Formula, Case, Theory, Direction-averaged hole mass mh (harmonic mean) [m_0], Elastic strain energy [meV per atom], Tension-positive uniaxial stress [GPa], observed
gallium phosphide, "+2% strain along [110], no Poisson relaxation", r2SCAN meta-GGA, 0.230, 3.930, 3.316, "unstrained GaP (sphalerite, F-43m): hole mass = 0.67 m_e"